## CHC on the (0001) surface of ruthenium precovered with 7.9 CO species per nm², A = 1.02 nm²
rev-vdW-DF2 results
shortest C-Ru distance (adsorbate C, surface Ru): 1.99 Å
r(C–C) within the adsorbate: 1.39 Å
C–H bond distance in the adsorbate: 1.10 Å

## In-Ga-Zn oxide (amorphous, 2:1:2 metal atomic ratio), Zn atom (with a share of the trapped electrons; neighbours O at 1.99, 2.06 and 2.14 Å; nearest metal Zn at 2.50 Å; 1.78 Å from the defect) at an O vacancy (charge 0; the missing O was bonded to 1 In, 1 Ga and 2 Zn; nearest metals Zn at 1.6 Å, Ga at 1.8 Å, Zn at 1.8 Å, In at 2.9 Å and Zn at 3.4 Å)
r2SCAN results
remark: a learned potential made the glass
change in atomic-sphere s occupancy Δns (same atom, with the defect minus without): 0.07

## the gas-phase dissociative ionization e⁻ + SnBrI2 → SnI2 + Br⁺ + 2 e⁻
B2GP-PLYP-D3(BJ)//ωB97X-D3(BJ) results
remark: not checked against measurements
thermodynamic threshold energy at 0 K: 13.23 eV

## CH₂NH adsorbed on the Si-terminated Mo₅Si₃(110) surface
RPBE//rev-vdW-DF2 results
remark: the same calculation in rev-vdW-DF2 missed its lab check
ΔE_ads (negative for stable adsorption): -1.39 eV
formation energy referenced to gas-phase CH₄, NH₃ and H₂: 1.07 eV

## amorphous Si₃N₄, surface groups: 4.3 NH₂/nm² + 4.3 NH/nm², Mo(C6H6)2 adsorbed on a full inhibitor layer of acetic acid (bound by AcOH + NH2* → C2H3O2* + NH3; 4.3 per nm²), less one molecule per cell,, 1.16 nm² slab cell, gas phase at 10 Pa
transition-state theory on ωB97M-V//r²SCAN+rVV10 results
remark: not checked against measurements; a structure isn't fully relaxed; one patch of a glass that a learned potential made; the slab has a lower form; with estimated vibrations
log10 θeq of the intact molecule at 250 °C, neglecting reactions: -4.2

## a shorted capacitor of wurtzite Al0.67Sc0.33N (0001) between Ta-ended TaC(111) electrodes, 8 cation planes thick, ordered alloy with zigzag chains of the rarer cation, rock-salt TaC strained to fit the film, abrupt single-domain model
LDA on r²SCAN+rVV10 geometries results
remark: the same calculation in HSE06 missed its lab check; carriers spilled into the film in r2SCAN+rVV10, so barriers and fields reflect a pinned band edge, not the interface
electron Schottky barrier height with polarization pointing away from the interface: 0.64 eV
electron injection barrier at the electrode to which the polarization points: -0.45 eV
Φp (P pointing away from the interface): 1.74 eV
p-type SBH (polarization into the interface): 2.83 eV

## layered hexagonal GaN constrained to remain unbuckled with Sc/(total cations) = 16.7% and the dopants filling entire cation rows along the c direction, relaxed lattice, Ga₄₀Sc₈N₄₈ simulation cell
r²SCAN+rVV10 results
effective coordination number of gallium: 3.8
average bond length lav of Ga: 1.972 Å
effective coordination number of scandium: 4.5
average bond length lav of Sc: 2.115 Å
effective coordination number of nitrogen: 3.9
average bond length lav of N: 1.992 Å

## amorphous InGaZnO₄ with 6.9 OH groups/nm², Si atom (in C3H9Si; bonded to 3 C, and to O of the surface) of the adsorbed product of the step O-H* + SiMe3(NMe2) → O-SiMe3* + HNMe2, adsorbate coverage of 0.86 per nm²
HSE06 ΔSCF on r²SCAN+rVV10 geometries results
remark: not checked against measurements; one small patch, and a learned potential made the glass; the surface is metastable, as it has a lower form; the product may have lower forms
Si 2p3/2 binding energy minus that of Si coordinated by one N and 3 C in gas-phase N-(trimethylsilyl)dimethylamine: -0.65 eV

## delafossite palladium cobaltate (space group R-3m)
PBEsol + Boltzmann transport with electron-phonon scattering results
remark: the same calculation in r2SCAN missed its lab check on Hall coefficients for a constant mean free path; so anisotropic that a polycrystal's value can lie far from the mean; numerically unsure, as it hardly conducts in one direction; may not be converged; the functionals disagree on the Hall coefficient's sign
weak-field ordinary Hall coefficient at 295 K with the magnetic field along the a axis: 10.5 ×10⁻¹⁰ m³/C
295 K low-field ordinary Hall coefficient (B along c, electrons negative, holes positive): -0.382 ×10⁻¹⁰ m³/C
orientationally averaged weak-field ordinary Hall coefficient at 295 K: 6.86 ×10⁻¹⁰ m³/C

## w-AlN(0001) capacitor with SrO-terminated SrVO₃(001) electrodes under short-circuit boundary conditions, 8 cation planes thick, cubic perovskite SrVO3 strained to fit the film, single domain
RPBE on r²SCAN+rVV10 geometries results
remark: not checked against measurements; an electrode reconstructed; an interface reacted; sensitive to spin; a band edge is near the Fermi level in r2SCAN+rVV10, so carriers may spill into the film
out-of-plane electric field in the film (negative when opposite to the polarization): -23.8 MV/cm

## amorphous SiO₂ with 4.1 OH/nm², reaction [C4H9O3P]H* + Hf(NMe2)4 → [C4H9O3P]Hf(NMe2)3* + HNMe2 (Hf(NMe2)4 = tetrakis(dimethylamido)hafnium) at a full inhibitor layer of butylphosphonic acid (bound by BuPO3H2 + OH* → PC4H10O3* + H2O; 3.4 per nm²), 1.45 nm² slab cell, gas phase at 10 Pa
transition-state theory on ωB97M-V//r²SCAN+rVV10 results
remark: not checked against measurements; a chelated product may be lower; from a constrained structure, not a true saddle; one patch of a glass that a learned potential made; the slab has a lower form; the top may be a constrained point on the way into the layer; with estimated vibrations
log10(r_net / s⁻¹) per site at 150 °C, competing reactions neglected: 2.1
log10(r_net / s⁻¹) per site at 250 °C, competing reactions neglected: 0.7
log10(r_net / s⁻¹) per site at 350 °C, competing reactions neglected: -0.2

## gas-phase dissociative ionization e⁻ + BMe2I → BMe2 + I⁺ + 2 e⁻
r²SCAN-D4//ωB97X-D3(BJ) results
remark: not checked against measurements
thermodynamic threshold energy at 0 K: 13.97 eV

## CH₃CO* → CH₃C* + O* on Rh(111) precovered with 6.0 × 10¹⁴ CH₃C cm⁻², A = 1.01 nm²
rev-vdW-DF2 results
remark: not checked against measurements
reaction energy with each species adsorbed separately: 0.02 eV

## W(CO)₆–graphene adsorption complex (freestanding sheet), molecular adsorption, coverage 0.77 nm⁻²
rev-vdW-DF2//r²SCAN+rVV10 results
remark: not checked against measurements
binding energy to the surface (negative if bound): -0.36 eV

## 4H-silicon carbide, nearest-neighbor Nᵢ–Nᵢ pair, 4H polytype, charge -1, spin 1/2, about C1 symmetry, nucleus: N with 1 C at 1.40 Å and 2 Si at 1.68 to 1.76 Å, part of the defect, 2.17 Å from the atom with the most spin
HSE06 results
remark: this charge is never the stable one
¹⁴N Fermi contact hyperfine constant: 2.32 MHz
nitrogen-14 anisotropic hyperfine parameter (A∥ − a)/2: 3.64 MHz
¹⁴N nuclear quadrupole coupling constant: 2.35 MHz
ηQ: 0.82
Voronoi atomic spin population ρ: 0.067 electrons
s-projected spin magnetization within the atom's PAW sphere: 0.002 electrons

## gaseous FeCpCl(CO)⁻, anion of: carbonylchloro(cyclopentadienyl)iron
ωB97M-V//ωB97X-D3(BJ) results
remark: a ground state's spin is unsure
lowest-energy spin multiplicity: 4

## cobalt aluminide (space group Pm-3m), free-standing 1.8 nm thick (110) film, [001] transport, 9 ML slab, 300 K
r²SCAN on rescaled PBEsol geometries results
remark: not checked against measurements
ballistic conductance divided by width (Gb/W): 12.5 G₀/nm
Sharvin conductance per unit area: 0.539 ×10¹⁵ S/m²
(G_bal/A)/(G_bal/A)_bulk: 1.30
(σ/τ)/(σ/τ)_bulk at equal constant τ: 1.00

## Pca21-phase HfO₂ with tin on 3.12% of its cation sites and charge-uncompensated vacancies on 1.56% of its O sites, zero external stress, random alloy modelled by one Hf₃₁SnO₆₃ SQS
HSE06 results
remark: not checked against measurements
unit-cell edge length a: 5.257 Å
b-axis length: 5.028 Å
c-axis length: 5.072 Å

## SiO2 on Si(111), Si atom (bonded to 1 O at 1.67 Å and 3 Si at 2.32 to 2.38 Å; 5.4 Å from the defect's centre; 0.8 Å into the Si from the interface) at interstitial H (charge +1; 1.2 Å into the amorphous SiO2 from the interface) in a stack
HSE06 results
remark: one small model of the interface; a lower structure may be missing
Si IAO charge (ground state): 0.59 e

## pair of neutral Rh and Sb atoms in vacuum, for the lowest-energy unrestricted determinant found
scalar-relativistic PBE0 results
remark: unlike r2SCAN's
N↑ − N↓ at 0.5 Å separation: 6
N↑ − N↓ at 0.6 Å separation: 2
N↑ − N↓ at 2.2 Å separation: 2

## the aqueous cleavage of the Ge-Si bond of GeH(SiH3)(OH)-SiH3 (a cluster model of SiGe) by OH⁻, 3 further explicit waters, etchant at 1 mol/L, associative path
ωB97M-V/SMD//B3LYP-D4 results
remark: this method missed its lab check
ΔE_elec of the product complex vs. separated reactants: -56.6 kJ mol⁻¹

## pair of neutral I and Ir atoms in vacuum, lowest state found, classical two-body scattering using the repulsive portion of V(R), COM collision energy
scalar-relativistic r²SCAN results
remark: not checked against measurements
σm at 100 eV: 5.71 Å²
σm at 300 eV: 3.81 Å²
σm at 1000 eV: 2.21 Å²
σm at 3000 eV: 1.24 Å²

## cobalt-doped HfO₂, monoclinic P21/c polymorph, 9.38% cation-site substitution, 4.69% of O sites vacant as compensation, zero external stress, random alloy modelled by one Hf₂₉Co₃O₆₁ SQS
HSE06 results
remark: not checked against measurements
calculated bandgap energy (counting any defect levels): 4.32 eV

## In-Ga-Zn oxide (amorphous, 1:3:6 metal atomic ratio), O atom (bonded to 1 Ga and 3 Zn; 3.85 Å from the defect) at interstitial H (charge -1; as H on metal; nearest metals Zn at 1.6 Å, Zn at 1.7 Å, Ga at 2.3 Å, Zn at 2.8 Å and In at 3.1 Å)
HSE06 on r²SCAN geometries results
remark: such values missed their lab check; a learned potential made the glass; usually not the lowest form at this charge
¹⁷O quadrupole coupling C_Q (eQV_zz/h): 2.81 MHz

## polar orthorhombic Hf₀.₅Zr₀.₅O₂ (space group Pca2_1) with 3.12% of the cations replaced by Gd and 1.56% of the anions replaced by F, unstressed, one Zr₁₆Hf₁₅GdO₆₃F special quasi-random structure, single-domain, long axis labelled 1, positive 3 along the polarization relative to the fluorite parent phase
LDA results
remark: not checked against measurements
e33: -1.61 C m⁻²
e31: -1.21 C m⁻²
e32: -1.52 C m⁻²
e15: -0.17 C m⁻²
e24: 0.74 C m⁻²

## Al(CH3CH(CH2)CH3)(Me-amd) adsorbed on Al/Ni-terminated NiAl(110), Me-amd: N,N'-dimethylacetamidinate
rev-vdW-DF2 results
shortest Al-Ni distance (adsorbate Al, surface Ni): 2.35 Å
shortest adsorbate-surface Al-Al bond length: 2.94 Å
shortest N-Al distance (adsorbate N, surface Al): 2.21 Å
longest Al–C bond in the adsorbed species: 2.44 Å
longest C–C bond in the adsorbed species: 1.54 Å
longest Al–N bond in the adsorbed species: 2.02 Å

## oxygen vacancy (V_O) in amorphous indium gallium zinc oxide with In:Ga:Zn = 4:1:1, mean across samples, EF at CBM, reservoir ½O₂
DD-PBE0 results
remark: a learned potential made the glass; not checked against measurements
formation energy at the most stable site in charge state +2: 2.16 eV
formation energy at the most stable site in charge state 0: 2.46 eV

## amorphous In-Zn oxide (In:Zn = 1:2), Zn atom (neighbours O at 1.92, 1.97, 1.97 and 2.22 Å; nearest metal Zn at 2.59 Å; 3.13 Å from the defect) at interstitial H (charge +1; as a hydroxyl; nearest metals Zn at 2.5 Å, Zn at 2.5 Å, In at 2.7 Å, In at 2.9 Å and Zn at 3.1 Å)
HSE06 ΔSCF on r²SCAN geometries results
remark: not checked against measurements; a learned potential made the glass; includes a lasting rearrangement of the glass; without the cell's charged background, about 0.2 eV higher per unit of positive charge
Zn 2p XPS binding energy shift vs. the mean over Zn atoms in the defect-free film: 0.56 eV

## the gas-phase reaction OsO → Os + O
a collision-limit estimate on r²SCAN-D4//PBE0-D3(BJ) results
remark: not checked against measurements; spin-orbit coupling is treated only roughly; a ground state's spin is unsure
upper-limit estimate of log10(k∞ / s⁻¹) at T = 200 °C: -44.5
upper-limit estimate of log10(k∞ / s⁻¹) at T = 300 °C: -34.0
upper-limit estimate of log10(k∞ / s⁻¹) at T = 400 °C: -26.6

## polar orthorhombic (Pca21) ZrO₂ with Bi on 6.25% of the cation sites and compensating vacancies on 1.56% of the O sites, zero external stress, random alloy modelled by one Zr₃₀Bi₂O₆₃ SQS
HSE06 on r²SCAN+rVV10 geometries results
remark: not checked against measurements
calculated bandgap energy (counting any defect levels): 3.63 eV

## Ni substitution for Si at the (112)[1-10] symmetric tilt GB in C11b-type MoSi₂, 1 solute atom per 0.82 nm²
RPBE results
remark: not checked against measurements; the solute relaxes over 1 Å off that site
minimum segregation energy over all sites, relative to a substitutional site in bulk MoSi₂ (negative if bound): -1.06 eV

## interstitial O near the interface of amorphous Al2O3 on amorphous InGaZn4O7, 7.0 Å into the amorphous InGaZn4O7 from interface 2, bonded to 1 In + 3 Zn at charge +2, bonded to 1 Ga + 2 In + 1 Zn at charge -2
TASK results
remark: one site in one model; one charge is only metastable; the glass itself may hold the carrier; the defect moves or rebonds away from this site; the same calculation in HSE06 missed its lab check
E(+2/+1) − EV, with EV of amorphous InGaZn₄O₇: -0.58 eV
E(+1/0) − EV, with EV of amorphous InGaZn₄O₇: -0.07 eV